First-principles data

orthorhombic Ca3SiO(100)/cubic beryllium sulfide (110) junction by r²SCAN+rVV10 with HSE06 band edges → valence-band edge of Ca3SiO above that of BeS 3.54 eV, conduction-band edge of Ca3SiO above that of BeS 0.01 eV
I4/m Nb5Te4(110) on I-42d AgGaTe2(110) by r²SCAN+rVV10 (remark: this method failed a lab check: work of separation) → ideal work of separation (W_sep) 0.62 J/m²
cubic praseodymium dihydride (111)/rhombohedral Ga7Te10(01-12) interface by r²SCAN+rVV10 (remark: this method failed a lab check: work of separation) → ideal work of separation (W_sep) 1.28 J/m²
a-ZrO2 covered by largely disordered CaPt, with 2 O/nm² at the interface by r²SCAN with HSE06 band edges (remark: a learned potential made the glass; doubtful) → p-type Schottky barrier 4.266 eV
Ru(0001) on Ga2O3(01−12) (corundum structure) by r²SCAN+rVV10 → interface distance d_int 2.02 angstrom
NiAs on BeTe(110) by r2SCAN → specific interface energy γi 1.09 J/m²
a-ZrO2 covered by largely disordered Y3Ru, with 2 O/nm² at the interface by r2SCAN (remark: a learned potential made the glass) → work function of the separated electrode 3.069 eV, unrelaxed work of adhesion 4.583 J/m²
VNi2 on Ge(110) by r²SCAN with HSE06 band edges (remark: this method failed its lab check) → n-type Schottky barrier 0.57 eV, p-type Schottky barrier 0.08 eV